Calculated properties

hexagonal chromium dinitride (CrN2) (space group P-6m2) by r2SCAN => formation energy from the elements -0.33 eV per atom
trigonal GaB3As4 (space group P-3m1) by SevenNet-l3i5 (machine-learned potential) => formation energy from the elements 0.45 eV per atom
tetragonal KRb3In4Pb2Sn2 (space group I4mm) by r2SCAN+rVV10 => formation energy from the elements -0.31 eV per atom
trigonal TaTi5C3 (space group P31m) by PET-OMAD-S (machine-learned potential) => formation energy from the elements -0.71 eV per atom
tetragonal Li2BaHfO4 (space group I-42m) by HSE06 => formation energy from the elements -2.74 eV per atom
cubic Li2PtSb (space group F-43m) by SevenNet-0 (machine-learned potential) => formation energy from the elements -0.67 eV per atom
tetragonal CaRuIrSi2 (space group I-4m2) by HSE06 => formation energy from the elements -0.97 eV per atom
cubic Mn2FeSn (space group F-43m) by TM => formation energy from the elements 0.07 eV per atom
tetragonal ZnAu2Al (space group P4/mmm) by LDA => formation energy from the elements -0.30 eV per atom
orthorhombic Ga2Al2In3P7 (space group Imm2) by SevenNet-0 (machine-learned potential) => formation energy from the elements -0.39 eV per atom
Ca2HfZrAs4 (space group P2/m) by vdW-DF2 => formation energy from the elements -1.21 eV per atom
monoclinic Ti2Te5Se (space group Pm) by rVV10 => formation energy from the elements -0.49 eV per atom